## tricarbon disulfide (Cmce, orthorhombic)
HSE06+D3 results
calculated minimum direct band gap: 2.898 eV